Simulation summary

According to HSE06, interstitial F near the interface of amorphous HfO2 on amorphous InGaZn4O7 (0.4 Å into the amorphous InGaZn4O7 from interface 2, bonded to 2 Hf at charge +1, bonded to 1 Hf at charge -1) (remark: one site in one model; one charge is only metastable; the glass itself may hold the carrier; includes a wider rearrangement of the stack; involves a charge at which the stack's own anions bond to each other; the defect moves or rebonds away from this site; not converged with the cell's size; this method missed its lab check) has a defect level (+1/0) above E_V of a-InGaZn4O7 of 2.52 eV, a CTL (+1/0) depth below the a-InGaZn4O7 CBM of -0.04 eV, a defect level (+1/0) above E_V of a-HfO2 of 2.54 eV and a CTL (+1/0) depth below the a-HfO2 CBM of 3.02 eV.